Simulation summary

Crystal	Symmetry	System	Functional	Result
La3Au2Zn	P4/mmm	-	r²SCAN	density of states N(E) averaged over approximately EF ± 0.4 eV 0.834 states/eV per atom; largest normal-mode wavenumber at the simulation cell's Brillouin-zone center 135.2 cm^-1
ordered In0.4Al0.6N	R-3m	at 2.5 GPa	r²SCAN	volume per atom 10 A^3/atom
In2AlN3	P3m1	-3% biaxial strain in the (0001) plane	PET-MAD-S 1.6 (machine-learned potential)	E_strain 26.47 meV/atom; mean in-plane stress (negative in compression) -10.75 GPa
ordered Mg0.75Hg0.25O	Cmmm	-	HSE	calculated minimum vertical band gap 2.570 eV
Au4SnSb	P4/mmm	-	HISS+SOC	density of states N(E) averaged over approximately EF ± 0.2 eV 0.260 states/eV per atom
LaTaN2S	P4mm	-	PET-OMat-S (machine-learned potential)	lowest Γ-point phonon frequency excluding acoustic modes (imaginary reported as negative) 103.7 cm^-1; mean κ_lat (T = 300 K) 12.91 W m-1 K-1; phonon thermal conductivity κph in the plane normal to c at 300 K 16.45 W m-1 K-1; lattice thermal conductivity κL along c at 300 K 5.824 W m-1 K-1; lattice thermal conductivity (κxx + κyy + κzz)/3 at 300 K with one isotope per element 12.93 W m-1 K-1
Mg2ZnO3	C2/m	-	GGA-PBEsol	calculated minimum vertical band gap 3.359 eV
ZnCd3Sb8	P1	-	HSE	volume per atom 35 A^3/atom
ordered Cs1.5Rb0.5S	P-4m2	-	r²SCAN	ρ_calc 3.462 g/cc; mean nearest-neighbour distance 3.486 Å; a 5.708 Å; lattice constant c 8.071 Å; mean distance between the sulfur site and the 8 closest atoms 3.496 Å
Li2MgZnAs2	P-4m2	1 + 1 superlattice	GGA-PBEsol	elastic-constant Debye temperature TD 401.3 K
Hf2ZrRuN4	P4mm	-	v2-sregTM	density of states N(E) averaged over approximately EF ± 0.2 eV 0.350 states/eV per atom
NiAgGaAl	F-43m	-	optB88-vdW	density of states N(E) averaged over approximately EF ± 0.2 eV 0.269 states/eV per atom; Fermi-surface average of vF 9.742 10⁵ m/s